DFT-r2SCAN predicts that PtCo₅ [Cm, monoclinic] has a magnetic moment on the platinum atom of 0.40 μ_B.
DFT-r2SCAN gives Y₂GdN₃ [P3̄m1, trigonal] a magnetic moment on the gadolinium atom of 6.91 μ_B.
DFT-r2SCAN gives NbTa₂Ti [Fm3̄m, cubic] a magnetic moment on the titanium atom of 0.74 μ_B, a magnetic moment on the tantalum atom of 0.18 μ_B and a magnetic moment on the niobium atom of -0.20 μ_B.
DFT-r2SCAN gives Y2NiSi2 [C2/m] a magnetic moment on the nickel atom of 0.03 μ_B.
DFT-r2SCAN predicts that V₃CrSe₆ [R3, rhombohedral] has a magnetic moment on the chromium atom of 3.03 μ_B.
r²SCAN+U predicts that Ta₂CoMg₂O₈ [C2/c, monoclinic] has a magnetic moment on the cobalt atom of 2.62 μ_B.
r²SCAN+rVV10 gives chromium antimony triselenide [P2₁/m, monoclinic] a magnetic moment on the chromium atom of 3.02 μ_B.
r²SCAN+U predicts that CuNa₂P₄O₁₂ [C2/c, monoclinic] has a magnetic moment on the copper atom of 0.77 μ_B.